First-principles data

formula & system & method & remark & result \\
\hline
gaseous PGMEA & name: 1-methoxy-2-propyl acetate & CCSD(T)//ωB97X-D3(BJ) & not checked against measurements & adiabatic ionization energy (rearranged cation) 8.46 eV \\
gaseous Se(NEtMe)2 & name: bis(ethylmethylamido)selenium & B2GP-PLYP-D3(BJ)//ωB97X-D3(BJ) & not checked against measurements; the ion is at best metastable & IE_ad 7.05 eV \\
gaseous W(CO)4(PMe3) & name: tetracarbonyl(trimethylphosphine)tungsten & ωB97M-V//ωB97X-D3(BJ) & not checked against measurements; far from the other functionals & IE_ad 6.97 eV \\
gaseous V(NtBu)I2 & name: (tert-butylimido)diiodovanadium & ωB97M-V//ωB97X-D3(BJ) & not checked against measurements & IE_ad 8.41 eV \\
gaseous Sc(SMe)2 & name: bis(methanethiolato)scandium & ωB97M-V//ωB97X-D3(BJ) & not checked against measurements & IE_ad 6.06 eV \\
gaseous YCp(SiH3) & name: (cyclopentadienyl)(silyl)yttrium & ωB97M-V//ωB97X-D3(BJ) & not checked against measurements & IE_ad 5.44 eV \\